## bare Ir(111), N atom (bonded to 2 C and Ta, and to Ir of the surface; one of 2 alike) of intact adsorbed Ta(NtBu)(NEt2)3, coverage 0.63 per nm²
RPBE ΔSCF on r2SCAN+rVV10 geometries results
remark: its lab check passed, but had no case like this
N 1s core-level binding energy relative to E_F (calibrated against one experimental peak): 398.06 eV

## bare GaN(10-10) surface, surface N atom (bonded to 3 Ga, and to Si of the adsorbate; 0.2 Å above the adsorbate-free surface's top heavy atom) beside intact adsorbed Si2Cl6, adsorbate coverage of 1.01 per nm²
PBEsol ΔSCF on r2SCAN+rVV10 geometries results
remark: its lab check passed, but had no case like this; partly dissociated, with a bond stretched by over 18%; at best metastable, as a reacted form is lower
E_B(N 1s) (adsorbate-free surface E_vac = 0, calibrated to one experimental line): 402.98 eV
N 1s core-level shift with respect to the substrate line: 0.90 eV

## clean monoclinic HfO2(-111) slab, N atom (bonded to 2 C and Si) of intact adsorbed SiH(NMe2)3, adsorbate coverage of 0.76 per nm²
PBEsol ΔSCF on r2SCAN+rVV10 geometries results
remark: its lab check passed, but had no case like this
E_B(N 1s) (adsorbate-free surface E_vac = 0, calibrated to one experimental line): 403.54 eV

## bare β-Si3N4(10-10), surface N atom (bonded to 2 Si, and to Si of the adsorbate; level with the adsorbate-free surface's top heavy atom) beside reacted SiH2Cl2 (split into ClH2Si (on N) and Cl (on Si)), coverage 0.76 per nm²
r2SCAN ΔSCF on r2SCAN+rVV10 geometries results
remark: its lab check passed, but had no case like this; other products may be lower
E_B(N 1s) (adsorbate-free surface E_vac = 0, calibrated to one experimental line): 403.17 eV
N 1s core-level shift with respect to the substrate line: -0.34 eV
N 1s CLS in the initial-state approximation, relative to the substrate peak: -0.48 eV
final-state relaxation term in BE(N 1s) − BE(substrate N 1s): 0.14 eV

## bare Ta(110) surface, N atom (bonded to H and 2 Si, and to Ta of the surface) of intact adsorbed SiMe3(NHSiMe3), adsorbate coverage of 0.81 per nm²
r2SCAN ΔSCF on r2SCAN+rVV10 geometries results
remark: its lab check passed, but had no case like this
N 1s core-level binding energy relative to E_F (calibrated against one experimental peak): 398.88 eV

## amorphous InGaZnO4 with 6.9 OH per nm², N atom (bonded to 3 C, and to Zn of the surface) of intact adsorbed (3-dimethylaminopropyl)dimethylindium, coverage 0.86 per nm²
HSE06 ΔSCF on r2SCAN+rVV10 geometries results
remark: its lab check passed, but had no case like this; one small patch, and a learned potential made the glass; the surface is metastable, as it has a lower form; partly dissociated, with a bond stretched by over 18%; a bond of the surface opens
E_B(N 1s) (adsorbate-free surface E_vac = 0, calibrated to one experimental line): 404.93 eV

## bare Mo(110), N atom (in C4H12N2Ti; bonded to 2 C and Ti, and to Mo of the surface) of the adsorbed product of the step Ti(NMe2)3* → Ti(NMe2)2* + NMe2* (earlier: Ti(NMe2)4 dissociates at its bond to NMe2), coverage 0.89 per nm²
PBEsol ΔSCF on r2SCAN+rVV10 geometries results
remark: its lab check passed, but had no case like this; the product may have lower forms
N 1s core-level binding energy relative to E_F (calibrated against one experimental peak): 398.70 eV

## Si0.5Ge0.5(100) with Si–OH and Ge–H on every dimer, alternating sides along the dimer row, N atom (in C11H24N3Zr; bonded to H, 2 C and Zr) of reacted ZrCp(NMe2)3 (turned into C11H24N3Zr (with H from the slab, on O)), adsorbate coverage of 0.82 per nm²
HSE06 ΔSCF on r2SCAN+rVV10 geometries results
remark: its lab check passed, but had no case like this; one random arrangement of the alloy; other products may be lower
E_B(N 1s) (adsorbate-free surface E_vac = 0, calibrated to one experimental line): 404.51 eV

## bare TiO2 anatase (101) surface, N atom (in C6H14N; bonded to 2 C, and to Ti of the surface) of the adsorbed product of the step SiH3* → SiH2* + H* (earlier: SiH3(NiPr2) dissociates at its bond to NiPr2), adsorbate coverage of 0.86 per nm²
PBEsol ΔSCF on r2SCAN+rVV10 geometries results
remark: its lab check passed, but had no case like this; the product may have lower forms
E_B(N 1s) (adsorbate-free surface E_vac = 0, calibrated to one experimental line): 402.84 eV

## hydroxylated (111) surface of bixbyite-type In2O3 with a bridging OH coverage of 3.4 nm⁻², N atom (in C4H12NSi; bonded to 2 C and Si, and to In of the surface) of the adsorbed product of the step O-H* + SiH2(NEt2)2 → O-SiH2(NEt2)* + HNEt2, adsorbate coverage of 0.56 per nm²
PBEsol ΔSCF on r2SCAN+rVV10 geometries results
remark: its lab check passed, but had no case like this; the product may have lower forms
E_B(N 1s) (adsorbate-free surface E_vac = 0, calibrated to one experimental line): 403.22 eV

## bare AlN(10-10) surface, surface N atom (bonded to 3 Al, and to C of the adsorbate; 0.1 Å above the adsorbate-free surface's top heavy atom) beside intact adsorbed W(CO)6, adsorbate coverage of 1.08 per nm²
r2SCAN ΔSCF on r2SCAN+rVV10 geometries results
remark: its lab check passed, but had no case like this; at best metastable, as a reacted form is lower; a bond of the surface opens
E_B(N 1s) (adsorbate-free surface E_vac = 0, calibrated to one experimental line): 402.53 eV
N 1s core-level shift with respect to the substrate line: 1.42 eV
N 1s CLS in the initial-state approximation, relative to the substrate peak: 1.37 eV
final-state relaxation term in BE(N 1s) − BE(substrate N 1s): 0.05 eV

## α-cristobalite SiO2(101) surface with 4.9 OCH3 groups per nm², N atom (in C6H6N; bonded to H and C, and to C of the surface; accepting an H bond from O, donating an H bond to O) of reacted aniline (split into C7H9N (with CH3 from the slab, with no bond to the surface) and H (on O)), adsorbate coverage of 0.61 per nm²
HSE06 ΔSCF on r2SCAN+rVV10 geometries results
remark: its lab check passed, but had no case like this; other products may be lower
E_B(N 1s) (adsorbate-free surface E_vac = 0, calibrated to one experimental line): 403.99 eV

## bare W(110) surface, N atom (bonded to 2 C and Hf) of intact adsorbed Hf(NEtMe)4, adsorbate coverage of 0.67 per nm²
PBEsol ΔSCF on r2SCAN+rVV10 geometries results
remark: its lab check passed, but had no case like this; the hole is probably overscreened in this small cell; a charge-transfer final state, so the main line may lie higher
N 1s core-level binding energy relative to E_F (calibrated against one experimental peak): 398.26 eV

## clean monoclinic ZrO2(-111) slab, N atom (bonded to N and O) of intact adsorbed N2O, adsorbate coverage of 0.75 per nm²
HSE06 ΔSCF on r2SCAN+rVV10 geometries results
remark: its lab check passed, but had no case like this; less sure, as electrons probably drifted into a level that the hole pulls down
E_B(N 1s) (adsorbate-free surface E_vac = 0, calibrated to one experimental line): 411.63 eV

## bare InP(110) surface, N atom (bonded to 2 C, and to In of the surface) of intact adsorbed pyridine, adsorbate coverage of 0.68 per nm²
PBEsol ΔSCF on r2SCAN+rVV10 geometries results
remark: its lab check passed, but had no case like this; less sure, as electrons probably drifted into a level that the hole pulls down
E_B(N 1s) (adsorbate-free surface E_vac = 0, calibrated to one experimental line): 404.68 eV

## hydroxylated (111) surface of bixbyite-type Y2O3 with a bridging OH coverage of 3.1 nm⁻², N atom (in C6H18N3Ti; bonded to 2 C and Ti, and to Y of the surface; one of 2 alike) of the adsorbed product of the step O-H* + Ti(NMe2)4 → O-Ti(NMe2)3* + HNMe2, adsorbate coverage of 0.52 per nm²
HSE06 ΔSCF on r2SCAN+rVV10 geometries results
remark: its lab check passed, but had no case like this; the product may have lower forms
E_B(N 1s) (adsorbate-free surface E_vac = 0, calibrated to one experimental line): 402.31 eV

## bare Rh(111) surface, N atom (bonded to 2 C and Hf, and to Rh of the surface; one of 2 alike) of intact adsorbed HfCp(NMe2)3, adsorbate coverage of 1.01 per nm²
r2SCAN ΔSCF on r2SCAN+rVV10 geometries results
remark: its lab check passed, but had no case like this; partly dissociated, with a bond stretched by over 18%
N 1s core-level binding energy relative to E_F (calibrated against one experimental peak): 398.64 eV

## clean β-Ga2O3(010) slab, N atom (bonded to O of the surface) of reacted NF3 (split into NO (with O from the slab, with no bond to the surface) and 3 × F (on Ga)), adsorbate coverage of 0.73 per nm²
r2SCAN ΔSCF on r2SCAN+rVV10 geometries results
remark: its lab check passed, but had no case like this; the surface is metastable, as it has a lower form; other products may be lower; less sure, as electrons probably drifted into a level that the hole pulls down; functionals disagree widely
E_B(N 1s) (adsorbate-free surface E_vac = 0, calibrated to one experimental line): 409.47 eV

## bare NiSi(010), in the setting Pnma, whose b is the shortest axis, N atom (bonded to 2 C and Sn, and to Ni of the surface; one of 2 alike) of intact adsorbed Sn(NMe2)4, coverage 0.44 per nm²
PBEsol ΔSCF on r2SCAN+rVV10 geometries results
remark: its lab check passed, but had no case like this; the thin slab distorts; the surface is metastable, as it has a lower form; at best metastable, as a reacted form is lower
N 1s core-level binding energy relative to E_F (calibrated against one experimental peak): 397.53 eV

## bare cubic TaN(100), distorted, surface N atom (bonded to 5 Ta, and to Ti of the adsorbate; 0.6 Å below the adsorbate-free surface's top heavy atom) beside intact adsorbed Ti(OiPr)4, coverage 0.65 per nm²
RPBE ΔSCF on r2SCAN+rVV10 geometries results
remark: its lab check passed, but had no case like this; the thin slab distorts; the surface is metastable, as it has a lower form; the slab is probably too thin, so it may be 0.4 eV off
N 1s core-level binding energy relative to E_F (calibrated against one experimental peak): 398.31 eV
N 1s core-level shift with respect to the substrate line: -0.14 eV

## Ru(0001)-p(2×2)-O (θ = 1/4, hcp sites), N atom (in C8H20N2Si; bonded to 2 C and Si) of reacted SiH2(NEt2)2 (split into C8H20N2Si (on O and Ru) and 2 × H (on Ru)), adsorbate coverage of 0.57 per nm²
r2SCAN ΔSCF on r2SCAN+rVV10 geometries results
remark: its lab check passed, but had no case like this; other products may be lower
N 1s core-level binding energy relative to E_F (calibrated against one experimental peak): 397.81 eV

## TiN(111) with NH adsorbed at 100% of the lattice positions that the next N atoms would occupy, surface N atom (bonded to 3 Ti, and to W of the adsorbate; 0.3 Å above the adsorbate-free surface's top heavy atom) beside the adsorbed product of the step N-H* + WF6 → N-WF5* + HF, adsorbate coverage of 1.08 per nm²
RPBE ΔSCF on r2SCAN+rVV10 geometries results
remark: its lab check passed, but had no case like this; an idealized termination; the product may have lower forms
N 1s core-level binding energy relative to E_F (calibrated against one experimental peak): 396.70 eV
N 1s core-level shift with respect to the substrate line: -0.51 eV

## bare Ge(100) p(2×2) surface with tilted dimers, N atom (in H3N2; bonded to 2 H and N, and to Ge of the surface) of the adsorbed product of the step N2H4 → NHNH2* + H* (N2H4 dissociates at a bond to H), adsorbate coverage of 0.78 per nm²
HSE06 ΔSCF on r2SCAN+rVV10 geometries results
remark: the product may have lower forms
E_B(N 1s) (adsorbate-free surface E_vac = 0, calibrated to one experimental line): 406.06 eV

## (0001)-oriented hexagonal La2O3 with a hydroxylated surface carrying 10.0 OH sites per nm², N atom (in C6H18N3Zr; bonded to 2 C and Zr; accepting an H bond from O; one of 3 alike) of the adsorbed product of the step O-H* + Zr(NMe2)4 → O-Zr(NMe2)3* + HNMe2, adsorbate coverage of 0.83 per nm²
r2SCAN ΔSCF on r2SCAN+rVV10 geometries results
remark: its lab check passed, but had no case like this; one of several forms of this termination; the surface is metastable, as it has a lower form; the product may have lower forms; a little less sure, as it converged slowly
E_B(N 1s) (adsorbate-free surface E_vac = 0, calibrated to one experimental line): 400.93 eV

## HfO2 on (001) silicon, added N atom (bonded to 3 Si at 1.83 to 1.84 Å; 1.2 Å into the Si from the interface) at a Si dangling bond (backed by three Si) with N in place of the Si (charge 0; 1.2 Å into the Si from the interface) in a stack
HSE06 ΔSCF results
remark: atoms' shifts narrowly missed their lab check; one small model of the interface
N 1s peak position in binding energy (zero at the Si VBM, one-point experimental calibration): 396.84 eV

## bare Cu(100), N atom (in H8NSi3; bonded to 3 Si, and to Cu of the surface) of reacted trisilylamine (split into H8NSi3 (on Cu) and H (on Cu)), coverage 0.99 per nm²
PBEsol ΔSCF on r2SCAN+rVV10 geometries results
remark: its lab check passed, but had no case like this; other products may be lower
N 1s core-level binding energy relative to E_F (calibrated against one experimental peak): 397.98 eV

## bare Ti(0001) surface, N atom (in H3N2; bonded to 2 H and N, and to Ti of the surface) of the adsorbed product of the step N2H4 → NHNH2* + H* (N2H4 dissociates at a bond to H), adsorbate coverage of 0.84 per nm²
r2SCAN ΔSCF on r2SCAN+rVV10 geometries results
remark: its lab check passed, but had no case like this; the product may have lower forms
N 1s core-level binding energy relative to E_F (calibrated against one experimental peak): 400.54 eV

## bare w-ZnO(10-10), N atom (in C4H12NSi; bonded to 2 C and Si, and to Zn of the surface) of the adsorbed product of the step SiH2(NEt2)2 → SiH2(NEt2)* + NEt2*, adsorbate coverage of 0.75 per nm²
PBEsol ΔSCF on r2SCAN+rVV10 geometries results
remark: its lab check passed, but had no case like this; the product may have lower forms
E_B(N 1s) (adsorbate-free surface E_vac = 0, calibrated to one experimental line): 404.72 eV

## (2×1)-reconstructed bare diamond(100) surface with unbuckled dimers, N atom (in C8H23HfN4; bonded to 2 C and Hf, and to C of the surface) of reacted Hf(NMe2)4 (split into C8H23HfN4 (on C) and H (on C)), adsorbate coverage of 0.99 per nm²
r2SCAN ΔSCF on r2SCAN+rVV10 geometries results
remark: its lab check passed, but had no case like this; other products may be lower
E_B(N 1s) (adsorbate-free surface E_vac = 0, calibrated to one experimental line): 404.84 eV

## orthorhombic Hf0.5Zr0.5O2(100) on amorphous SiO2, added N atom (bonded to 1 O at 1.49 Å, 1 Zr at 2.02 Å and 1 Hf at 2.14 Å; 0.6 Å into the orthorhombic Hf0.5Zr0.5O2 from the interface) at an O vacancy with added N (charge +1; 0.6 Å into the orthorhombic Hf0.5Zr0.5O2 from the interface) in a stack
HSE06 ΔSCF results
remark: atoms' shifts narrowly missed their lab check; one small model of the interface; the alloy is an ordered stand-in; includes a wider rearrangement of the stack
core-level N 1s binding energy (from the valence band maximum of orthorhombic Hf0.5Zr0.5O2, calibrated to one measured line): 394.87 eV

## amorphous Ta2O5 between TiN(001) electrodes, N atom (bonded to 1 Ta at 2.11 Å and 5 Ti at 2.12 to 2.18 Å; in the electrode's outer plane) in a stack
LAK ΔSCF on r2SCAN geometries results
remark: atoms' shifts narrowly missed their lab check; one small model of the interface
N 1s BE (vs. E_F, calibrated to one measured line): 397.51 eV
N 1s CLS vs. mean BE inside the electrode: 0.41 eV

## non-crystalline SiO2 layer over a non-crystalline InGaZnO4 underlayer, added N atom (bonded to 1 Ga at 1.87 Å, 2 In at 2.09 to 2.11 Å and 1 Zn at 2.18 Å; 1.3 Å into the amorphous InGaZnO4 from the interface) at an O vacancy with added N (charge -1; 1.3 Å into the amorphous InGaZnO4 from the interface) in a stack
r2SCAN ΔSCF on HSE06 geometries results
remark: atoms' shifts narrowly missed their lab check; one small model of the interface
N 1s core-level binding energy referenced to the a-InGaZnO4 VBM (calibrated against one experimental line): 394.15 eV